Calculations on EuMg2Sb2 (space group P-3m1) (on the lattice of CaMg2Sb2) with DFT (r2SCAN) (remark: doubtful) yield a density of states N(E) averaged over approximately E_F ± 0.2 eV of 0.218 states/eV per atom and an electron spin polarization in an energy window around E_F of 95.44 %.